DFT results

Calculations on orthorhombic Cs4FHI2 (Cmmm) with DFT-HSE06 yield a calculated band gap of 3.89 eV.
Calculations on the (100) surface of rutile WO2 (P42/mnm) (4.9 Å film) with DFT (LDA) yield a work function of 6.54 eV. Measurements on WO2 (P21/c) find a work function of 4.95 eV.